r²SCAN gives a Ga atom (bonded to 4 O; 3.18 Å from the defect) at an O vacancy holding one H (charge +1; as H on metal; the missing O was bonded to 1 In, 1 Ga and 1 Zn; nearest metals Zn at 1.8 Å, Ga at 2.2 Å, In at 2.2 Å, Ga at 3.2 Å and Zn at 3.7 Å) in low-density amorphous structure of InGaZnO4 at 4.75 grams per cubic centimetre (remark: such values missed their lab check; a learned potential made the glass) a quadrupole coupling C_Q of ⁷¹Ga of 24.4 MHz and a field-gradient asymmetry η of 0.22. r2SCAN with semicore states predicts that a Ga atom (bonded to 5 O at 1.92 to 2.05 Å) in amorphous Ga2O3 (defect-free, quenched sample 4) (remark: such values missed their lab check; a learned potential made the glass; the sign means little, as η is near 1) has a quadrupole coupling C_Q of ⁷¹Ga of -20.6 MHz. LAK on r2SCAN geometries predicts that a Ga atom (bonded to 4 O; 3.97 Å from the defect) at an O vacancy holding one H (charge -1; as H on metal; the missing O was bonded to 1 Ga and 2 Zn; nearest metals Ga at 1.5 Å, Zn at 1.7 Å, Zn at 1.8 Å, Zn at 2.7 Å and Ga at 3.3 Å) in amorphous In-Ga-Zn-O (In:Ga:Zn = 1:3:6) (remark: such values missed their lab check; a learned potential made the glass; metals trap two of the electrons, and in HSE06 such forms are almost never as stable as charge +1) has a quadrupole coupling C_Q of ⁷¹Ga of -16.9 MHz. r²SCAN gives a Ga atom (bonded to 4 O; 3.11 Å from the defect) at an O vacancy holding one H (charge +1; as H on metal; the missing O was bonded to 2 In and 1 Ga; nearest metals Ga at 1.7 Å, In at 2.1 Å, In at 2.8 Å, Ga at 3.1 Å and Ga at 3.2 Å) in a-In-Ga-O (cation ratio In:Ga = 1:1) (remark: such values missed their lab check; a learned potential made the glass) a quadrupole coupling C_Q of ⁷¹Ga of 12.2 MHz and a field-gradient asymmetry η of 0.78. LAK on r2SCAN geometries gives a Ga atom (bonded to 4 O; 3.51 Å from the defect) at interstitial H (charge -1; as a hydroxyl; nearest metals Ga at 2.4 Å, Zn at 2.6 Å, In at 2.9 Å, Zn at 3.0 Å and Zn at 3.0 Å) in amorphous In-Ga-Zn-O (In:Ga:Zn = 1:3:2) (remark: such values missed their lab check; a learned potential made the glass; metals trap two of the electrons, and in HSE06 such forms are almost never as stable as charge +1; includes a lasting rearrangement of the glass) a quadrupole coupling C_Q of ⁷¹Ga of 9.8 MHz.